Calculated properties

formula	system	method	remark	energy of the switched state relative to the initial state, with the dopant sites unchanged [meV per formula unit]	ferroelectric polarization Ps along c, half of the total reversal 2P_s [μC/cm²]
Ge-substituted Pca2₁ Hf0.25Zr0.75O2, 3.12% of cation sites	fully relaxed at zero stress, one Zr24Hf7GeO64 special quasirandom structure, uniform switching path that exchanges the polar and spacer layers	r²SCAN+rVV10	not checked against measurements	0.6	49.1